Simulation summary

Q: What does DD-PBE0 on HSE06 geometries give for the complex formed by Mg on the Al site and Si on the Al site in 2H-AlN (charge +1, spin 1/2, about C1 symmetry, nucleus: Al with 4 N at 1.89 to 1.90 Å, 2.87 Å from the atom with the most spin)?
A: The N↑ − N↓ in the atom's Voronoi cell is -0.004 electrons.

Q: What does PBEsol ΔSCF on r²SCAN+rVV10 geometries give for a Hf atom (in Cl4Hf; bonded to 4 Cl, and to 2 F of the surface) of reacted HfCl4 (turned into Cl4FHf (with F from the slab, on F and Ga)) on GaN(10-10), with one F on each top Ga and one H on each top N (areal coverage of 1.01 per square nanometer) (remark: not checked against measurements; other products may be lower; less sure for a transition metal in a compound)?
A: The ΔBE(Hf 4f7/2) vs. gas-phase HfCl4 (reference Hf bonded to 4 Cl) is -1.30 eV.

Task: estimate the RPBE ΔSCF on r²SCAN+rVV10 geometries result for a C atom (in C5H4; bonded to H and 2 C, and to 2 Mo of the surface; one of 2 alike) of the adsorbed product of the step C5H5* → C5H4* + H* (earlier: Cp is adsorbed alone) on bare Mo(110) slab (areal coverage of 0.89 per square nanometer) (remark: not checked against measurements; the product may have lower forms).
Answer: core-level C 1s binding-energy shift (relative to C bonded to H and 2 C in gaseous CpH, C-C 1.35 to 1.46 Å, after adding the adsorbate-free surface's work function) -1.15 eV

Q: What does RPBE on r²SCAN geometries give for Ga interstitial in a-Ni50Zr50 (relaxed from the largest voids, site-averaged) (remark: not checked against measurements; a learned potential made the glass)?
A: The solution energy with bulk gallium as the reference state is -0.61 eV and the saddle-point solution energy of the lowest-barrier hop vs. bulk Ga is 0.11 eV.

Task: estimate the r²SCAN on HSE06 geometries result for the complex formed by C on the O site and Y on the Al site in alpha-Al2O3 (charge -1, spin 1/2, about C1 symmetry, nucleus: Al with 5 O at 1.85 to 2.04 Å and 1 C at 1.91 Å, 1.91 Å from the atom with the most spin) (remark: the isotropic part lacks core polarization).
Answer: a_iso(²⁷Al) -42.6 MHz and b(²⁷Al) = (A_∥ − A_iso)/2 2.45 MHz

Q: What does PBEsol on HSE06 geometries give for Sr on Hf's site next to Sr on Hf's site in HfO2 [Pca21] (charge -1, spin 1/2, about C1 symmetry, nucleus: Sr with 8 O at 2.31 to 3.12 Å, part of the defect, 3.35 Å from the atom with the most spin) (remark: the electron may be partly the host's own)?
A: The nuclear quadrupole coupling constant of ⁸⁷Sr is -58.8 MHz and the N↑ − N↓ in the atom's Voronoi cell is 0.000 electrons.

Task: estimate the LAK on r²SCAN geometries result for a hydroxyl's O at an O vacancy holding two H (charge +2) in amorphous Ga-Zn oxide (Ga:Zn = 1:5) (remark: such values missed their lab check; a learned potential made the glass; some sites include a lasting rearrangement of the glass).
Answer: mean abs(C_Q) of ¹⁷O over 7 sites 6.43 MHz, minimum magnitude of the ¹⁷O quadrupolar coupling constant C_Q over 7 sites 5.25 MHz, largest absolute ¹⁷O NQCC (C_Q) of 7 oxygen sites 7.31 MHz and standard deviation (1σ) of the magnitude of the ¹⁷O quadrupolar coupling constant C_Q over 7 sites 0.70 MHz

Q: What does LAK on r²SCAN geometries give for an O atom (bonded to 4 In at 2.08 to 2.22 Å) in non-crystalline In-Zn oxide of metal composition In:Zn = 2:1 (defect-free, melt-quenched sample 6) (remark: such values missed their lab check; a learned potential made the glass)?
A: The oxygen-17 quadrupolar coupling C_Q is 1.61 MHz.

Task: estimate the HSE06-D3(BJ)//r²SCAN+rVV10 with a ωB97M-V cluster correction result for the reaction Ga-O-H* + SiH(NMe2)3 → Ga-O-SiH(NMe2)2* + HNMe2 (next cycle's ligand exchange; following O-H* + GaMe3 → O-GaMe2* + CH4 and then O-GaMe2* + H2O → O-GaMe(OH)* + CH4 and then O-GaMe(OH)* + H2O → O-Ga(OH)2* + CH4; the grafted Ga is bonded to one O and one OH of the surface) on α-cristobalite SiO2(101) surface with 4.9 single silanol groups/nm² (1.63 nm² supercell) (remark: r2SCAN+rVV10 missed its lab check on barriers; a barrierless path may exist; a higher saddle may lie on the way; a lower path may exist; the starting surface has a lower form).
Answer: forward barrier from the adsorbed state 0.95 eV and E(TS) − E(separated reactants) -0.37 eV

Q: What does r²SCAN+rVV10 give for a C atom (in C5H5; bonded to H and 2 C, and to Si of the surface) of the adsorbed product of the step Si-H* + CoCp2 → Si-C5H5* + CoH(C5H5) on H/Si(100)-(2×1) (1 ML, one H per dimer atom) (areal coverage of 0.85 per square nanometer) (remark: the product may have lower forms)?
A: The C–H bond length is 1.09 Å, the internuclear distance of the carbon-carbon bond is 1.48 Å, the carbon–silicon bond distance to the surface is 1.93 Å and the z coordinate relative to the highest non-hydrogen atom of the slab without adsorbate is 1.8 Å.

Q: What does r2SCAN give for Sn interstitial in a-In2O3 (charge state +4, averaged over the lowest-energy site in each cell) (remark: a learned potential made the glass)?
A: The net atomic charge of Sn from Bader analysis is 2.52 e and the total magnetic moment is 0.0 μ_B.

Task: estimate the r²SCAN + one-dimensional multiphonon theory with HSE06 coupling result for a vacancy of B in h-BN [P63/mmc] (net spin 2 μB at charge -1 and 1 μB at charge -2) (remark: one vibration describes it poorly; the carrier changes its orbital on the way; other routes probably dominate; such values missed their lab check badly, and real capture can be far faster).
Answer: hole-capture cross section of the -2 charge state at 300 K, direct multiphonon process 1.6e-21 cm²

Task: estimate the LAK + Landauer transport result for Cu substituting for Al at the (112)[1-10] symmetric tilt grain boundary in θ-CuAl2 (1.21 solute atoms per nm²) (remark: the same calculation in r2SCAN missed its lab check on pure metals' clean boundaries; may include another fault beside the boundary; a lower structure may exist; may not be converged).
Answer: RA_doped − RA_clean -0.018 fΩ m², RA product 0.594 fΩ m², electron reflection coefficient R (mean) 36.6 % and Landauer conductance per unit area 0.6169 ×10¹⁵ S/m²

Q: What does ωB97X-D3(BJ) give for the post-reactive complex for VCl4 + Al(C2H5)3 → V(C2H5)Cl3 + Al(C2H5)2Cl (ligand exchange, gas phase) (spin doublet)?
A: The distance between the Al and Cl atoms that become bonded in the reaction is 2.27 Å and the Al–Cl Mayer BO (bond made in the reaction) is 0.64.

Task: estimate the LAK on r²SCAN geometries result for an O atom (bonded to 3 In at 2.09 to 2.18 Å) in amorphous indium gallium zinc oxide with an atomic ratio of In:Ga:Zn = 10:1:1 (defect-free, melt-quenched sample 6) (remark: such values missed their lab check; a learned potential made the glass).
Answer: oxygen-17 quadrupolar coupling C_Q 2.24 MHz

Q: What does HSE06 give for Y on the Hf site in zircon-type HfSiO4 (charge 0, spin 1/2, about C1 symmetry, nucleus: O with 1 Si at 1.66 Å and 2 Hf at 2.20 to 2.28 Å, 2.31 Å from the atom with the most spin) (remark: the defect's images may have set the spin's place)?
A: The spin-up minus spin-down p occupation in the atom's PAW sphere is 0.285 electrons.

Q: What does HSE06 on r²SCAN geometries give for an O atom (bonded to 1 In, 1 Ga and 2 Zn; 2.91 Å from the defect) at an O vacancy (charge +2; the missing O was bonded to 2 In and 1 Ga; nearest metals Ga at 2.3 Å, In at 2.5 Å, Zn at 2.6 Å, In at 2.9 Å and Zn at 3.2 Å) in InGaZnO4 quenched into the amorphous state at 3 K ps⁻¹ (remark: such values missed their lab check; a learned potential made the glass; includes a lasting rearrangement of the glass)?
A: The oxygen-17 quadrupolar coupling C_Q is 4.64 MHz.

Task: estimate the RPBE + harmonic transition-state theory on rescaled r²SCAN geometries and vibrations result for Br migration by the interstitial mechanism in WC [P-6m2] (at rest Br takes a site of C and pushes that atom out, in the fastest direction, within the (001) plane, under 1 bar of Br2, as if the solution stayed dilute and no compound formed) (remark: not checked against measurements; the small cell strains the interstitial, raising its energy; the small cell strains the saddle, raising its energy; one saddle of the network is mostly a move of host atoms, with an assumed prefactor; a lower path may have been missed).
Answer: log₁₀[Φ/(atoms m⁻¹ s⁻¹)] at 100 °C -210.7, log₁₀[Φ/(atoms m⁻¹ s⁻¹)] at 400 °C -109.2 and log₁₀[Φ/(atoms m⁻¹ s⁻¹)] at 800 °C -62.0

Q: What does optB88-vdW//rev-vdW-DF2 give for adsorbed Al(CH3)3 on Rh(111) bearing 1.3 preadsorbed 1,1,1,5,5,5-hexafluoroacetylacetonate (hfac) groups per nm² (1.57 nm² cell, hfac: hexafluoroacetylacetonate) (remark: the same calculation in rev-vdW-DF2 missed its lab check on clean surfaces; an adsorbed state may be short-lived; the clean surface's cell may differ in width)?
A: The change in adsorbate binding energy from the clean surface (positive = weakened, negative = strengthened) is -0.22 eV.

Q: What does LAK ΔSCF on r²SCAN geometries give for an added N atom (bonded to 3 Ti at 2.13 to 2.17 Å and 2 Zr at 2.17 to 2.27 Å; 1.4 Å outside the electrode's outer plane that the polarization points towards) at interstitial N (1.4 Å outside the electrode's outer plane that the polarization points towards) in a stack of o-phase Hf0.5Zr0.5O2 MIM stack with TiN(111) as both electrodes (remark: atoms' shifts narrowly missed their lab check; one small model of the interface; the stack's own moments are left out)?
A: The N 1s XPS peak position in binding energy (E_F = 0, calibrated to one measured peak) is 396.85 eV and the E_B(N 1s) − mean E_B(N 1s, defect-free electrode interior) is -0.14 eV.

Task: estimate the rev-vdW-DF2 on r²SCAN+rVV10 geometries result for one CO molecule in GeSe2 in non-crystalline form (at one supercell's bottleneck, with a closest O–Se contact of 3.06 Å and its centre 2.36 Å from the nearest atom of the empty host) (remark: not checked against measurements; a learned potential made the glass; one of the path's saddles is unconfirmed, so the barrier may be too low).
Answer: E_a for permeation (highest transition state on the easiest route through the glass vs. the free gas) 0.55 eV and diffusion barrier (highest point on the lowest-barrier path through the glass, relative to the lowest-energy site) 0.85 eV

Q: What does r²SCAN+rVV10 give for Hf(NMe2)4 adsorbed on β-Si3N4(0001) with 6.0 Cl and 6.0 NH per nm² (0.67 intact molecules per nm²)?
A: The surface distortion energy is 0.00 eV, the adsorbate contribution to the deformation energy is 0.03 eV, the adsorbate-surface interaction energy relative to the deformed fragments is -0.60 eV and the E_ads,nl (nonlocal dispersion part of the adsorption energy) is -0.48 eV.

Task: estimate the r²SCAN+rVV10 result for the reaction Si-O + HCl → Si-Cl + H-O of one molecule with one Si-O bond in amorphous Hf2Si2O5N2 (at one 1.62 Å bond picked as typical, with the attacked Si bonded to 4 O, and the leaving O to 1 Si and 2 Hf at angles of 125° and 126° to the bond, in the product) (remark: a learned potential made the glass; other bonds change too; the molecule falls apart with no barrier; the attacked bond doesn't fully break).
Answer: Bader charge on the attacked Si atom 3.21 e, partial charge (Bader) on the leaving O -1.50 e, partial charge (Bader) on the molecule's Cl -0.70 e and QTAIM charge of the transferred H atom 0.64 e

Q: What does DD-PBE0 give for self-trapped holes (a peroxide at charge +2) in amorphous In-Ga oxide (In:Ga = 1:5) (on atoms within a few Å of an O site at the top of the valence band, originally bonded to Ga at 1.85 Å, Ga at 1.90 Å, In at 2.23 Å) (remark: a learned potential made the glass; not checked against measurements, and a related check on crystals missed; a single hole may be bound too weakly; one site in one model)?
A: The correlation energy U is -0.66 eV.